* bare TiN(100), reaction [C4H9S]* + ZrCp(NMe2)3 → NMe2* + [C4H9S]Zr(C5H5)(NMe2)2 (ZrCp(NMe2)3 = (cyclopentadienyl)tris(dimethylamido)zirconium) at a full inhibitor layer of butanethiol (bound by BuSH → C4H9S* + ½ H2; 5.6 per nm²), less one molecule per cell,, 1.78 nm² cell, gas at 10 Pa: transition-state theory on optB88-vdW//r2SCAN+rVV10 (remark: not checked against measurements; from a constrained structure, not a true saddle; its electronic state is in doubt; the final products' energy is unknown; the reference layer relaxed to a lower form; with estimated vibrations) common logarithm of the net per-site reaction rate in s⁻¹ at 150 °C, competition from other reactions ignored -55.6, common logarithm of the net per-site reaction rate in s⁻¹ at 250 °C, competition from other reactions ignored -46.4, common logarithm of the net per-site reaction rate in s⁻¹ at 350 °C, competition from other reactions ignored -40.0
* a-HfO₂ with a surface OH coverage of 6.7 per nm², reaction O-H* + Hf(NMe2)4 → O-Hf(NMe2)3* + HNMe2 (Hf(NMe2)4 = tetrakis(dimethylamido)hafnium) at a full inhibitor layer of imidazole (bound by imidazole + OH* → C3H3N2* + H2O; 3.3 per nm²), in-plane cell area 1.19 nm², pressure of the gas 10 Pa: transition-state theory on rev-vdW-DF2//r2SCAN+rVV10 (remark: not checked against measurements; one patch of a glass that a learned potential made; with estimated vibrations) log10 γ (γ = reaction probability per collision) at 250 °C -0.1
* amorphous MoO3 with 4.1 OH per nm² (a model of molybdenum's native oxide), reaction C2H5O* + H2 → EtOH + H* at a full inhibitor layer of ethanol (bound by EtOH + OH* → C2H5O* + H2O; 3.4 per nm²), 1.46 nm² cell: r2SCAN+rVV10 (remark: one patch of a glass that a learned potential made) H–O separation at the saddle point for the bond that forms 1.12 Å, H–Mo separation at the saddle point for the bond that forms 1.94 Å, transition-state distance of the cleaved H-H bond 1.11 Å, shorter of the two scissile oxygen–molybdenum bond distances at the transition state 2.17 Å, longer of the two scissile O–Mo bond lengths in the TS geometry 2.64 Å, lower bound on the imaginary frequency of the transition state 320 cm^-1
* clean Cu(111), reaction Ru(acac)2(CO)2 → Ru(acac)(CO)2* + acac* (Ru(acac)2(CO)2 = bis(acetylacetonato)dicarbonylruthenium), surface cell area 1.48 nm²: r2SCAN+rVV10 (remark: this method missed its lab check on barriers; a higher saddle may lie on the way) TS energy relative to separated reactants -1.72 eV
* clean W(110), reaction HfCl4 → HfCl3* + Cl* at a full inhibitor layer of imidazole (bound by imidazole → C3H3N2* + ½ H2; 6.1 per nm²), in-plane cell area 1.48 nm², pressure of the gas 10 Pa: transition-state theory on r2SCAN+rVV10 (remark: not checked against measurements; the inhibitors move aside, over an unknown barrier; with estimated vibrations) log10 of the prefactor of the reaction from the adsorbed state in s⁻¹ at 250 °C 13.1, log10(k/s⁻¹) from the adsorbed state at 250 °C -2.2
* clean Co(0001), Co(CO)3(NO) adsorbed, surface cell area 0.84 nm²: r2SCAN+rVV10 ΔE_ads for the molecularly adsorbed state (negative = stable) -2.68 eV
* a-Al₂O₃ with a surface OH coverage of 7.2 per nm², H2O adsorbed on a full inhibitor layer of butylphosphonic acid (bound by BuPO3H2 + OH* → PC4H10O3* + H2O; 5.4 per nm²), in-plane cell area 1.11 nm², pressure of the gas 10 Pa: transition-state theory on ωB97M-V//r2SCAN+rVV10 (remark: r2SCAN+rVV10 missed its lab check on layers' densities and losses; one patch of a glass that a learned potential made; the reference surface relaxed to a lower form; the slab has a lower form) log₁₀ of the equilibrium fractional surface coverage of the undissociated molecule at 250 °C, reactions excluded -8.1
* clean c-TaN(100), distorted, reaction HfCl4 → HfCl3* + Cl* at a full inhibitor layer of acetic acid (bound by AcOH → C2H3O2* + ½ H2; 5.2 per nm²), surface cell area 1.54 nm²: r2SCAN+rVV10 (remark: the ideal slab's distortion is peculiar to this cell) Bader charge of the reacting Hf atom at the transition state 2.51 e, Bader charge of the reacting Cl atom at the transition state -0.61 e
* clean Ru(0001), reaction [C2H3O2]* + HfCp2Me2 → Me* + [C2H3O2]Hf(C5H5)2Me* (HfCp2Me2 = bis(cyclopentadienyl)dimethylhafnium) at a full inhibitor layer of acetic acid (bound by AcOH → C2H3O2* + ½ H2; 7.6 per nm²), less one molecule per cell,, surface cell area 1.57 nm²: rev-vdW-DF2//r2SCAN+rVV10 (remark: not checked against measurements; a product has no bond to the surface, and might desorb) adsorbed-product state energy with respect to the isolated reactants -0.85 eV
* clean Pt(111), reaction HfCl4 → HfCl3* + Cl* at a full inhibitor layer of butylphosphonic acid (bound by BuPO3H2 → PC4H10O3* + ½ H2; 4.8 per nm²), less one molecule per cell,, in-plane cell area 1.67 nm², pressure of the gas 10 Pa: transition-state theory on optB88-vdW//r2SCAN+rVV10 (remark: not checked against measurements; an unconfirmed saddle; the reference layer relaxed to a lower form; with estimated vibrations) Arrhenius activation energy of the surface reaction starting from the adsorbed state at 250 °C 1.04 eV, log10(k/s⁻¹) from the adsorbed state at 250 °C 3.1, log10(k_rev/s⁻¹) at 250 °C 5.8, base-10 logarithm of the per-site forward rate in s⁻¹ at 250 °C, assuming no reverse reaction 3.0
* Mo(110), with half a layer of O in threefold hollows (2×1), reaction Ru(tmm)(CO)3 → RuC6H6O2* + CO* (Ru(tmm)(CO)3 = tricarbonyl(trimethylenemethane)ruthenium), 1.12 nm² cell, gas at 10 Pa: transition-state theory on r2SCAN+rVV10 (remark: this method missed its lab check on sticking probabilities; a lower, reacted state exists; the product can fall back, so it assumes a further step that takes 1 s; with estimated vibrations) common logarithm of the net per-site reaction rate in s⁻¹ at 150 °C, competition from other reactions ignored -1.2, common logarithm of the net per-site reaction rate in s⁻¹ at 250 °C, competition from other reactions ignored -3.9, common logarithm of the net per-site reaction rate in s⁻¹ at 350 °C, competition from other reactions ignored -5.7, common logarithm of the net per-site reaction rate in s⁻¹ at 450 °C, competition from other reactions ignored -7.0
* hydroxylated rutile SnO₂(110) surface, terminal OH density 4.7 nm⁻² and bridging OH density 4.7 nm⁻², reaction O-H* + Ru(tmm)(CO)3 → O-Ru(CO)3(tmm·H)* (Ru(tmm)(CO)3 = tricarbonyl(trimethylenemethane)ruthenium), surface cell area 1.29 nm²: optB88-vdW//r2SCAN+rVV10 (remark: not checked against measurements; other bonds change too; sensitive to the slab's thickness) adsorbed-product state energy with respect to the isolated reactants -0.46 eV
* a-SiO₂ with a surface OH coverage of 4.1 per nm², reaction O-H* + Cu(hfac)2 → O-Cu(hfac)* + Hhfac (Cu(hfac)2 = bis(hexafluoroacetylacetonato)copper), in-plane cell area 2.90 nm², pressure of the gas 10 Pa: transition-state theory on r2SCAN+rVV10 (remark: this method missed its lab check on sticking probabilities; one patch of a glass that a learned potential made; the slab has a lower form) Arrhenius activation energy of the surface reaction starting from the adsorbed state at 250 °C 0.84 eV, log10 of the prefactor of the reaction from the adsorbed state in s⁻¹ at 250 °C 11.9, log10(k/s⁻¹) from the adsorbed state at 250 °C 3.8, log10 γ (γ = reaction probability per collision) at 250 °C -2.9
* amorphous Si₃N₄ slab terminated by F (4.3 per nm²) and NH (4.3 per nm²), reaction Ru(dmbd)(CO)3 → Ru(dmbd)(CO)2* + CO (Ru(dmbd)(CO)3 = tricarbonyl(2,3-dimethylbutadiene)ruthenium), in-plane cell area 1.16 nm², pressure of the gas 10 Pa: transition-state theory on optB88-vdW//r2SCAN+rVV10 (remark: r2SCAN+rVV10 missed its lab check on sticking probabilities; a higher saddle may lie on the way; an unconfirmed saddle; an upper limit; its edge-sharing tetrahedra may be unusually reactive; one patch of a glass that a learned potential made; the slab has a lower form) Arrhenius activation energy of the surface reaction starting from the adsorbed state at 250 °C 1.70 eV, log10(k/s⁻¹) from the adsorbed state at 250 °C -3.0, log10 γ (γ = reaction probability per collision) at 250 °C -12.7
* clean (111) face of CoSi₂ exposing a Si-Co-Si triple layer, reaction Mo(CO)6 → Mo(CO)5* + CO*, surface cell area 1.10 nm²: r2SCAN+rVV10 (remark: this method missed its lab check on barriers; a higher saddle may lie on the way; a lower, reacted state exists; includes a rearrangement of the surface; other bonds change too; the adsorbed molecule has a nearly broken bond) activation energy from the adsorbed state 0.19 eV
* OH-terminated wurtzite ZnO(0001) with a bridging hydroxyl density of 5.6 nm⁻², HfCl4 adsorbed on a full inhibitor layer of butanethiol (bound by BuSH + OH* → C4H9S* + H2O; 5.5 per nm²), less one molecule per cell,, surface cell area 1.44 nm²: transition-state theory on ωB97M-V//r2SCAN+rVV10 (remark: not checked against measurements; the polar slab has an unscreened field; with estimated vibrations) Arrhenius activation energy of molecular desorption at 250 °C 1.01 eV, log10 k_des (k_des in s⁻¹) for desorption of the intact molecule at 150 °C 5.9, log10 k_des (k_des in s⁻¹) for desorption of the intact molecule at 250 °C 8.2, log10 k_des (k_des in s⁻¹) for desorption of the intact molecule at 350 °C 9.8
* bare NiSi(010), in the setting Pnma, whose b is the shortest axis, reaction MoO2Cl2 → MoO2Cl* + Cl*, 1.13 nm² cell, gas at 10 Pa: transition-state theory on rev-vdW-DF2//r2SCAN+rVV10 (remark: this method missed its lab check on sticking probabilities; a higher saddle may lie on the way; a structure isn't fully relaxed; includes a rearrangement of the surface; its electronic state is in doubt; the adsorbed molecule has a nearly broken bond; the path was followed in a higher electronic state; the saddle may be that of another motion; the slab has a lower form) Arrhenius activation energy of the surface reaction starting from the adsorbed state at 250 °C 1.35 eV, log10(k/s⁻¹) from the adsorbed state at 250 °C -0.5, base-10 logarithm of the per-site forward rate in s⁻¹ at 250 °C, assuming no reverse reaction -0.5
* (3 OH + 1 H₂O) per 4 top Ga atoms on GaN(0001), reaction Ru(tmm)(CO)3 → Ru(tmm)(CO)2* + CO (Ru(tmm)(CO)3 = tricarbonyl(trimethylenemethane)ruthenium), surface cell area 1.05 nm²: optB88-vdW//r2SCAN+rVV10 (remark: not checked against measurements; the polar slab has an unscreened field; the slab has a lower form) adsorbed-product state energy with respect to the isolated reactants 0.65 eV, E(separated products) − E(separated reactants) 0.85 eV, desorption energy E_des of the gas-phase product 0.20 eV
* clean Rh(111), reaction Ru(EtCp)2 → C14H17Ru* + H* (by C-H scission; Ru(EtCp)2 = bis(ethylcyclopentadienyl)ruthenium), in-plane cell area 0.99 nm², pressure of the gas 10 Pa: transition-state theory on rev-vdW-DF2//r2SCAN+rVV10 (remark: this method missed its lab check on sticking probabilities; a higher saddle may lie on the way; assumes that the H is carried off; crowded by its periodic images; its electronic state is in doubt; r2SCAN+rVV10's magnetism here may be an artefact; the adsorbed molecule has a nearly broken bond; with estimated vibrations) common logarithm of the net per-site reaction rate in s⁻¹ at 150 °C, competition from other reactions ignored 3.9, common logarithm of the net per-site reaction rate in s⁻¹ at 250 °C, competition from other reactions ignored 4.1, common logarithm of the net per-site reaction rate in s⁻¹ at 350 °C, competition from other reactions ignored 4.1, common logarithm of the net per-site reaction rate in s⁻¹ at 450 °C, competition from other reactions ignored 4.1
* amorphous Ta2O5 with 4.7 OH per nm², carrying the product of Ru(chd)(CO)3 → Ru(chd)(CO)2* + CO, H2 adsorbed, 1.27 nm² cell: HSE06-D3(BJ)//r2SCAN+rVV10 (remark: not checked against measurements; one patch of a glass that a learned potential made; the precursor's own reaction is doubtful; the slab has a lower form) ΔE_ads for the molecularly adsorbed state (negative = stable) -0.12 eV
* wurtzite CoO(0001) with 5.7 bridging OH per nm² (a model of cobalt's native oxide), reaction Ru(EtCp)2 → C14H17Ru* + H* (by C-H scission, and then H2O leaves to the gas; Ru(EtCp)2 = bis(ethylcyclopentadienyl)ruthenium) at a full inhibitor layer of (dimethylamino)trimethylsilane (bound by SiMe3(NMe2) + H* → SiC3H9* + C2H7N; 2.8 per nm²), less one molecule per cell,, 1.40 nm² cell, gas at 10 Pa: transition-state theory on HSE06-D3(BJ)//r2SCAN+rVV10 (remark: not checked against measurements; with estimated vibrations) common logarithm of the net per-site reaction rate in s⁻¹ at 150 °C, competition from other reactions ignored -0.7, common logarithm of the net per-site reaction rate in s⁻¹ at 250 °C, competition from other reactions ignored -0.3, common logarithm of the net per-site reaction rate in s⁻¹ at 350 °C, competition from other reactions ignored -0.4
* clean Ir(111), reaction Hf(NMe2)4 → C8H23HfN4* + H* (by C-H scission; Hf(NMe2)4 = tetrakis(dimethylamido)hafnium) at a full inhibitor layer of (dimethylamino)trimethylsilane (bound by SiMe3(NMe2) → SiC5H14N* + ½ H2; 1.9 per nm²), surface cell area 1.59 nm²: r2SCAN+rVV10 (remark: not checked against measurements) TS energy relative to separated reactants 0.24 eV, activation energy from the adsorbed state 1.13 eV, change in transition-state energy on inhibition, inhibited minus uninhibited, most favourable site on each surface 3.72 eV, adsorbed-product state energy with respect to the isolated reactants -0.30 eV
* disordered RuO2 layer on Ru(0001), with 3.8 OH per nm² (a model of ruthenium's native oxide), carrying the product of O-H* + Ru(tmm)(CO)3 → O-Ru(CO)3(tmm·H)*, H2 adsorbed, 1.57 nm² cell: RPBE//r2SCAN+rVV10 (remark: not checked against measurements; its electronic state is in doubt; one patch of a glass that a learned potential made; the reference surface relaxed to a lower form) ΔE_ads for the molecularly adsorbed state (negative = stable) 0.13 eV
* hydroxylated monoclinic ZrO2(-111), with 4.5 bridging OH per nm², carrying the product of O-H* + Ru(EtCp)(dmpd) → O-Ru(EtCp)* + Hdmpd, reaction Ru(EtCp)* + H2 → RuH* + EtCpH, surface cell area 1.33 nm²: ωB97M-V//r2SCAN+rVV10 (remark: not checked against measurements; a barrierless path may exist; from a constrained structure, not a true saddle) TS energy relative to separated reactants 0.22 eV